First-principles data

1. NbSi4W (P4/mmm): DFT (PBEsol) calculated band gap 0.00 eV
2. Be (beryllium) (P6_3/mmc), at 10 GPa: PBE+D3 calculated band gap 0.00 eV [observed: Be (P63/mmc) at ambient pressure: band gap = 0 eV (a metal, no gap)]
3. B3 zinc(II) oxide, -2% biaxial strain in the (001) plane: DFT (PBE) calculated band gap 0.69 eV [observed: unstrained ZnO (zinc blende, F-43m): band gap = 3.27 eV]
4. CuKP (P6_3/mmc): DFT-LDA calculated band gap 0.00 eV